DFT results

Formula; Symmetry; Method; Remark; Energy difference ΔE with respect to the Cm phase [meV per atom]
germanium carbide; No. 187; r2SCAN+rVV10; doubtful: it includes the strain energy of another functional's geometry; 919.5
3C-SiC; F-43m; Tersoff (force field); -; -469.1
ordered In0.5Ga0.5Se; No. 130; LDA; doubtful: it includes the strain energy of another functional's geometry; 13.37
ordered Mg0.5Zn0.5O; No. 156; PBEsol; -; -1.40
O4TiV; No. 119; PET-OMat-S (machine-learned potential); -; 20.72
ilmenite cadmium metastannate; No. 148; LDA; -; -122.1
wurtzite Si0.5Ge0.5; No. 186; GFN1-xTB (tight binding); -; 26.58
ditantalum pentoxide; No. 65; MACE-MPA-0 (machine-learned potential); -; -71.23